Calculated properties

* monoclinic HfO2 (P21/c), Cr on Hf's site, net spin 1 μB at charge +1 and 2 μB at charge 0: HISS + one-dimensional multiphonon theory with HSE06 coupling (remark: the carrier changes its orbital on the way; the host also self-traps holes; from an extrapolated curve; such values missed their lab check badly, and real capture can be far faster) direct non-radiative multiphonon capture cross-section for holes at 300 K, defect initially in charge state 0 3.2e-16 cm²